First-principles data

With r²SCAN+rVV10, we obtain for cesium silver antimony iodide (Cs₂AgSbI₆) (Fm3̄m) a maximum eigenvalue of the hole effective-mass tensor of 0.32 mₑ, a splitting between the top two valence bands at the VBM of 0.90 eV, a minimum CB to CB+1 separation ΔE_min around the CBM of 2.36 eV, a closest approach in energy of the top valence band to the next lower band around the VBM of 0.80 eV, a max(me*, mh*) over all directions of 0.32 mₑ and a heavier of the conduction- and valence-band DOS masses of 0.91 mₑ. With GGA-PBE, we obtain for RbAu (Pm-3m) a maximum eigenvalue of the hole effective-mass tensor of 0.23 mₑ, a density of states effective mass of holes mdh of 0.22 mₑ, a splitting between the top two valence bands at the VBM of 2.13 eV, a closest approach in energy of the top valence band to the next lower band around the VBM of 2.03 eV and a complexity factor Nv*K* for electrons of 4.1. Calculations on Zn₅SeS₄ (Imm2) with a calculation of effective masses (r²SCAN on HSE06's structure, without spin-orbit coupling) (remark: or more) yield a maximum eigenvalue of the hole effective-mass tensor of 50 mₑ. Calculations on CsHg₂I₅ (I4/mcm) with r²SCAN+rVV10 yield a maximum eigenvalue of the hole effective-mass tensor of 7.41 mₑ, a splitting between the top two valence bands at the VBM of 0.00 eV, a minimum CB to CB+1 separation ΔE_min around the CBM of 0.81 eV and a closest approach in energy of the top valence band to the next lower band around the VBM of 0.00 eV. Calculations on barium bismuth tantalate (BaBi₂Ta₂O₉) (I4/mmm) with r²SCAN yield a maximum eigenvalue of the hole effective-mass tensor of 40.46 mₑ, a splitting between the top two valence bands at the VBM of 0.02 eV, a minimum CB to CB+1 separation ΔE_min around the CBM of 0.00 eV and a closest approach in energy of the top valence band to the next lower band around the VBM of 0.00 eV. With r²SCAN, we obtain for sodium antimonite (NaSbO₂) (C2/c) a maximum eigenvalue of the hole effective-mass tensor of 3.13 mₑ, a splitting between the top two valence bands at the VBM of 1.05 eV, a minimum CB to CB+1 separation ΔE_min around the CBM of 1.59 eV, a closest approach in energy of the top valence band to the next lower band around the VBM of 0.71 eV and an average effective mass of the heavier carrier of 1.30 mₑ. Calculations on lead(II) molybdate (PbMoO₄) (I4₁/amd) with r²SCAN yield a maximum eigenvalue of the hole effective-mass tensor of 1.07 mₑ, a splitting between the top two valence bands at the VBM of 1.28 eV, a minimum CB to CB+1 separation ΔE_min around the CBM of 0.51 eV and a closest approach in energy of the top valence band to the next lower band around the VBM of 1.10 eV. Calculations on lithium metasilicate (Li₂SiO₃) (Cmc2₁) with r²SCAN yield a maximum eigenvalue of the hole effective-mass tensor of 3.72 mₑ, a splitting between the top two valence bands at the VBM of 0.00 eV, a minimum CB to CB+1 separation ΔE_min around the CBM of 3.42 eV, a closest approach in energy of the top valence band to the next lower band around the VBM of 0.00 eV, an energy of the lowest opposite-spin conduction state above the conduction band minimum of 0.00 eV and an energy separation between the VBM and the opposite-spin valence band edge of 0.00 eV. With r²SCAN+rVV10, we obtain for AgSbCl₆ (R3̄) a maximum eigenvalue of the hole effective-mass tensor of 8.03 mₑ, a splitting between the top two valence bands at the VBM of 0.08 eV, a minimum CB to CB+1 separation ΔE_min around the CBM of 3.90 eV, a closest approach in energy of the top valence band to the next lower band around the VBM of 0.00 eV, a max(me*, mh*) over all directions of 8.03 mₑ and a heavier of the conduction- and valence-band DOS masses of 14.34 mₑ. Calculations on Mg₁₃Zn₅Te₆O₃₆ (P1) with r²SCAN yield a maximum eigenvalue of the hole effective-mass tensor of 40.88 mₑ, a splitting between the top two valence bands at the VBM of 0.19 eV, a minimum CB to CB+1 separation ΔE_min around the CBM of 0.91 eV, a closest approach in energy of the top valence band to the next lower band around the VBM of 0.06 eV, an energy of the lowest opposite-spin conduction state above the conduction band minimum of 0.00 eV and an energy separation between the VBM and the opposite-spin valence band edge of 0.00 eV. Calculations on CaIn₂Te₃I₂ (P3m1) with r²SCAN+rVV10 (remark: or more) yield a maximum eigenvalue of the hole effective-mass tensor of 50 mₑ. Calculations on TlCuZrS₃ (Cmcm) with a calculation of effective masses (r²SCAN on HSE06's structure, without spin-orbit coupling) (remark: or more) yield a maximum eigenvalue of the hole effective-mass tensor of 50 mₑ.